- monoclinic Mg$_{4}$NiO$_{5}$ (magnesium nickel oxide) in C2/m, (100)-oriented surface, 12.8 Å film: HSE largest atomic spin magnetic moment 1.729 Bohr magnetons
- ScPdP in P-62m, (10-10) surface, 5.7 Å film: HISS theoretical VBM–CBM gap 0.0 eV
- orthorhombic Ti-Nb-Al compound Ti$_{3}$Nb$_{3}$Al$_{10}$ in Cmmm, tantalum dopant on a niobium site (next to 12 Al), 1 in 6: HSE DOS within ~0.4 eV of E$_{F}$ 0.356 states/eV per atom
- orthorhombic Ta-W-Mo compound Ta$_{3}$W$_{2}$Mo$_{3}$(100) in Immm, 8.0 Å film: HSEsol work function Φ 4.2 eV
- tetragonal Sc-Ru-Cu compound Sc$_{3}$Ru$_{2}$Cu(110) in P4/mmm, 6.8 Å film: r²SCAN work function Φ 4.1 eV
- trigonal VW$_{4}$CrN$_{6}$ (vanadium tungsten chromium nitride) in P3m1, nickel dopant on a chromium site, 1 in 4: HSE M$_{tot}$ per cell 10.94 Bohr magnetons, largest atomic spin magnetic moment 2.742 Bohr magnetons
- PtPdTe2Se2 in Pc, neutral Pd-on-Te antisite (next to 1 Pd, 2 Pt and 1 Se), 24-atom cell: r²SCAN average outward relaxation of the first-neighbor shell around the defect -0.010 Å, largest host-atom relaxation distance 0.435 Å
- monoclinic Zr$_{4}$NiS$_{8}$ (zirconium nickel sulfide) in C2/m: optB88-vdW DOS within ~0.4 eV of E$_{F}$ 0.360 states/eV per atom
- rhombohedral La-Pd-Ag compound La$_{3}$Pd$_{2}$Ag(11$\bar{2}$0) in R$\bar{3}$c, 7.7 Å film: HSE theoretical VBM–CBM gap 0.0 eV
- tetragonal Hf-Ti-Mo-Ni compound HfTiMoNi(110) in P4mm, 11.2 Å film: HSE work function Φ 4.1 eV
- Cu2MoCl6 in R3, sheet, 1 layer: HSE06+D3(BJ) IP 6.8 eV
- monoclinic KHSe in Cc: GGA-PBEsol average volume per atom 34 Å³/atom